When Pb3Sn2S4Se [Cm] is calculated with MACE-MPA-0 (machine-learned potential) (remark: without LO-TO splitting), the top zone-centre optical mode is 238 cm⁻¹.
We ran PBE on monoclinic ScBAs₂ [Cm] and found that its ΔE_f is -0.40 eV per atom.
We ran Stillinger-Weber (force field) on trigonal Cd₂HgZnTe₄ [P3m1] and found that its lowest zone-centre optic mode frequency (negative when imaginary) is 31.01 cm⁻¹.
When orthorhombic ordered PtSn₀.₅Si₀.₅ [Pmn2₁] is calculated with PET-OMAD-S (machine-learned potential), the bulk modulus is 160 GPa.
We ran WC on B2 NiMn [Pm-3m] and found that its near-Fermi-level density of states (DOS, window half-width ≈ 0.2 eV) is 0.783 states/eV per atom, its mean Fermi velocity ⟨v_F⟩ is 3.346 10⁵ m/s, its spin polarization near E_F is -64.17 % and its maximum atom-resolved spin moment is 3.377 Bohr magnetons.
When orthorhombic MgLa₁₂Fe₆ [Immm] is calculated with PBE, the maximum atom-resolved spin moment is 1.500 Bohr magnetons.
When NiAs-type titanium monosulphide is calculated with HSE06, the calculated energy gap is 0.00 eV.
We ran PET-OMat-S (machine-learned potential) on monoclinic In₇GaAsSb₇ [Cm] and found that its average volume per atom is 34.7 Å^3/atom.
When cubic rubidium tribromoplumbate [Pm3̄m] (at 2 GPa) is calculated with PET-OMat-S (machine-learned potential), the average volume per atom is 39.2 Å^3/atom.
We ran PBEsol on In2AlSb3 [P-3m1] and found that its volumetric mass density is 6.623 g/cm3, its mean nearest-neighbour (NN) spacing is 2.923 Å, its a-axis length is 4.210 Å, its unit cell dimension c is 10.16 Å and its mean Al-site bond distance (CN = 6) is 2.849 Å.
When Cd2SeTe [P3m1] is calculated with Stillinger-Weber (force field), the average volume per atom is 30.7 Å^3/atom.
We ran SCAN on CSi2 [Cm] and found that its calculated energy gap is 0.00 eV.
When perovskite Ti₃AlN (at 1.5 GPa) is calculated with PET-MAD-S 1.6 (machine-learned potential), the lowest zone-centre optic mode frequency (negative when imaginary) is 223.5 cm⁻¹.
When rhombohedral scandium orthoaluminate [R3] (R3 order with 50% unlike pairs) is calculated with HSEsol, the calculated energy gap is 6.21 eV.
We ran PW91 on GaAlP2 [R3m] (+3% biaxial strain in the (0001) plane) and found that its strain-induced change in total energy is 20.42 meV/atom and its mean in-plane stress σ_∥ (positive = tensile) is 4.980 GPa.
When hexagonal ZnLa₂P₂Te [P6̄m2] (+0.75% biaxial strain in the (0001) plane) is calculated with PBEsol, the calculated smallest valence-to-conduction band gap at the same k-point is 1.530 eV.
We ran PBEsol on WGeSi2O8 [Pmmm] and found that its average volume per atom is 9.3 Å^3/atom.
We ran CHGNet 0.3.0 (machine-learned potential) on orthorhombic ordered Sn₀.₅Ge₀.₅O₂ [Pmn2₁] and found that its average volume per atom is 11.2 Å^3/atom.
When spinel Sn3N4 [Fd-3m] (at 9 GPa) is calculated with PBE, the conduction-band effective mass is 0.11 m_0.
We ran PBE on tetragonal NaLiPdH₄ [I4̄m2] and found that its ΔE_f is -0.25 eV per atom.
When Ga5AlP6 [P3m1] is calculated with LDA (remark: doubtful: it includes the strain energy of another functional's geometry), the ΔE_f is -0.42 eV per atom.
When trigonal ordered In₀.₂₅Ga₀.₇₅S [P3m1] is calculated with PET-OMat-S+D3(BJ) (machine-learned potential), the lowest zone-centre optic mode frequency (negative when imaginary) is 24.43 cm⁻¹.
We ran PBEsol on orthorhombic LuYIn₄Ga₂ [Pmm2] (+2% biaxial strain in the (001) plane) and found that its near-Fermi-level density of states (DOS, window half-width ≈ 0.2 eV) is 0.413 states/eV per atom, its strain-induced change in total energy is 5.918 meV/atom and its mean in-plane stress σ_∥ (positive = tensile) is 2.298 GPa.
When tetragonal BaSrRu₂O₆ [P4/mmm] is calculated with PBE, the a-axis length is 4.006 Å, the unit cell dimension c is 8.007 Å, the volumetric mass density is 6.759 g/cm3, the mean nearest-neighbour (NN) spacing is 2.158 Å, the shortest O nearest-neighbour distance is 1.978 Å and the longest O bond length in the first coordination shell is 2.026 Å.
When HfTa2WC4 [R3m] (-1% biaxial strain in the (0001) plane) is calculated with MACE-MPA-0 (machine-learned potential), the strain-induced change in total energy is 4.357 meV/atom and the mean in-plane stress σ_∥ (positive = tensile) is -6.293 GPa.
We ran LDA on cubic LaFeS₃ [Pm3̄m] and found that its near-Fermi-level density of states (DOS, window half-width ≈ 0.2 eV) is 0.836 states/eV per atom, its spin polarization near E_F is -72.22 % and its maximum atom-resolved spin moment is 2.150 Bohr magnetons.
When trigonal B₃AlN₂As₂ [P3m1] is calculated with GFN1-xTB (tight binding), the lowest zone-centre optic mode frequency (negative when imaginary) is 70.86 cm⁻¹.
When cubic CdZnGa₄O₈ [F4̄3m] is calculated with LDA, the conduction-band effective mass is 0.22 m_0.
When cubic ThFe₂ [Fd3̄m] (spins ferromagnetic) is calculated with r2SCAN, the net magnetic moment μ is 1.16 μB/atom.
We ran SevenNet-0+D3(BJ) (machine-learned potential) on Sc2Cd3SnO8 [Cm] (+3% uniaxial strain along [001]) and found that its average volume per atom is 14.2 Å^3/atom.
We ran RPBE on tetragonal LaLuGa₂O₆ [P4/mmm] and found that its conduction-band effective mass is 0.68 m_0.
When orthorhombic AlBAs₂ [I2₁2₁2₁] (-3% uniaxial strain along [001]) is calculated with LAK, the conduction-band effective mass is 0.40 m_0.